First-principles data

sodium fluoride (space group P6₃/mmc) was studied in r2SCAN+rVV10, where its modulus of rigidity (G) equals 35 GPa and its elastic modulus equals 87 GPa. When NaF (Fm-3m) is measured, the shear modulus is 30.7 GPa. When NaF (cubic, Fm-3m) is measured, the Young's modulus is 77 GPa (polycrystal, 293 K). Mn₅CoN₂ (space group Cmmm) was studied in r2SCAN meta-GGA, where its net spin moment equals 0.00 μB/atom. Within r2SCAN meta-GGA, AgAl₂AsS₂ (space group Cmc2₁) is found to have a bulk modulus of 69 GPa. strontium metatantalate (space group R32) was studied in HSE06 hybrid DFT, where its net spin moment equals 0.00 μB/atom. Within G0W0 with spin-orbit coupling, Al₄O₃(AsO₄)₂ (space group P1̄) is found to have a theoretical band gap of 6.25 eV. Ca₂Si₅N₈ (space group Pmn2₁) was studied in r2SCAN+U ΔSCF, scaled to measurement, where its estimated E_abs (Ce³⁺, lowest 4f→5d) equals 2.83 eV. Within r2SCAN meta-GGA, ZnGaPS (space group Pmn2₁) is found to have a density ρ of 4.12 g/cc and a cohesive energy per atom of 3.38 eV per atom. Within r2SCAN meta-GGA, GaSnSbO₆ (space group Cmmm) is found to have an atomic volume of 11.2 Å^3/atom. Within PET-MAD corrected by r2SCAN, by classical dynamics, Ag14Sb12O37 (space group P1) is found to have an Arrhenius activation energy of silver diffusivity in the pristine bulk crystal from MD simulations using a DFT-corrected machine-learning potential of 0.12 eV, a base-10 logarithm of the tracer self-diffusion coefficient of silver at 600 K with no defects introduced (value or upper bound) of -5.25 log₁₀ of cm²/s and a log₁₀ of the MD-simulated 600 K Ag ionic conductivity σ (defect-free lattice, DFT-corrected machine-learning potential, may be an upper limit) of -0.27 S/cm. Within GGA-PBEsol, La₃Mg₃Ni₂Ag (space group P6̄2m) is found to have a density ρ of 5.86 g/cc and a DOS(EF) of 0.76 per eV per atom. Rb₃Y₁₈Sn₄Se₁₇ (space group C2/m) was studied in r2SCAN meta-GGA, where its ΔHf equals -1.82 eV per atom. The (111) surface of Hg(NO3)2 (space group Pa-3) was studied in HSE06, with the vacuum from r2SCAN+rVV10, where its HSE06 ionization potential equals 9.18 eV and its HSE06 electron affinity of the most stable surface equals 5.35 eV. The (101) surface of TbFeB4 (space group Pbam) was studied in r2SCAN meta-GGA, where its surface energy equals 2.50 J/m^2. Within r2SCAN meta-GGA, MgGa₂SiN₄ (space group I4̄2m) is found to have a ΔHf of -0.98 eV per atom. Within r2SCAN+rVV10, Gd₂YHO₃ClF (space group P3̄m1) is found to have a net spin moment of 0.00 μB/atom. SrLa₃Cr₂Ru₂O₁₂ (space group P1) was studied in r2SCAN meta-GGA, where its E_compound − E_competing phases equals 25 meV atom⁻¹ and its DOS(EF) equals 0.32 per eV per atom.